Sc$_6$Ru$_5$Sn (space group C2/m), point defect Lu$_{Sc}$ (9-fold site), 1/12 substitution by HSE06 -> mean density of states in a window of roughly ±0.4 eV centred on E$_F$ 0.301 states/eV per atom
La$_8$Ag$_6$CuAu (space group I4/mmm) by r2SCAN -> mean density of states in a window of roughly ±0.4 eV centred on E$_F$ 0.938 states/eV per atom, mixing enthalpy with respect to P4/mmm La$_4$Ag$_3$Cu and P4/mmm La$_4$Ag$_3$Au 0.631 meV atom⁻¹